| crystal | symmetry | method | result |
|---|---|---|---|
| Rb2LiLaCl6 | Fm-3m | r2SCAN+rVV10 | mean Bader charge on rubidium atoms 0.89 e; mean Bader charge on lithium atoms 0.91 e; mean Bader charge on lanthanum atoms 2.08 e; mean Bader charge on chlorine atoms -0.80 e |
| Ga1 Ir2 Li4 Si1 | P-4m2 | r2SCAN | mean Bader charge on lithium atoms 0.84 e; mean Bader charge on iridium atoms -1.95 e; mean Bader charge on gallium atoms 0.05 e; mean Bader charge on silicon atoms 0.48 e |
| Ba6 Cl1 H2 N3 | P-3m1 | r2SCAN+rVV10 | mean Bader charge on barium atoms 1.32 e; mean Bader charge on nitrogen atoms -1.84 e; mean Bader charge on hydrogen atoms -0.77 e; mean Bader charge on chlorine atoms -0.85 e |
| Co7 Fe1 | Cmmm | r2SCAN | mean Bader charge on iron atoms 0.29 e; mean Bader charge on cobalt atoms -0.04 e |